Simulation summary

r²SCAN+rVV10 predicts that CsNaYCl5 in C2/c has a CBM effective mass of 2.00 m₀. r²SCAN+U+rVV10 gives I8 Mn2 Te1 in C2/m a net magnetic moment μ of 0.00 μB/atom. r2SCAN meta-GGA gives SrPdZn intermetallic in P6<sub>3</sub>/mmc a bulk modulus of 54 GPa. r2SCAN meta-GGA gives Ca<sub>2</sub>Ni<sub>3</sub>Sn intermetallic in R-3m an ε<sub>2</sub>^inter(0.5 eV) of 98, an ε<sub>2</sub>^inter(0.75 eV) of 65, an ε<sub>2</sub>^inter(1 eV) of 34, an ε<sub>2</sub>^inter(1.25 eV) of 24, an ε<sub>2</sub>^inter(1.5 eV) of 15 and an ε<sub>2</sub>^inter(2 eV) of 9.6. r²SCAN + SOC gives Sr<sub>7</sub>CaPt<sub>2</sub>O<sub>12</sub> (strontium calcium platinum oxide) in R32 a spin splitting ΔE<sub>VB</sub> of 0.00 meV and a SOC-induced conduction-band spin splitting of 5 meV. r²SCAN+rVV10 predicts that SrLaAuSe<sub>3</sub> (strontium lanthanum gold selenide) in Cmcm has an E<sub>hull</sub> of 69 meV atom⁻¹, a cohesive energy of the solid of 4.76 eV per atom, a ρ<sub>calc</sub> of 6.82 g cm⁻³ and a formation energy per atom including spin-orbit coupling of -1.746 eV per atom. r2SCAN meta-GGA predicts that MnCo<sub>2</sub>NiGa<sub>4</sub> intermetallic in R-3m has a volume dependence of the magnetic moment, ∂ln m/∂ln V of 0.72 and a bulk modulus (K) of 157 GPa. r2SCAN meta-GGA gives LiLa<sub>2</sub>TcO<sub>6</sub> (lithium lanthanum technetium oxide) in P2<sub>1</sub>/c a c-axis electron effective mass of 1.9 m₀, an electron effective mass m* parallel to the reciprocal axis a* of 5.2 m₀ and a m<sub>e</sub>*[010] of 8.0 m₀.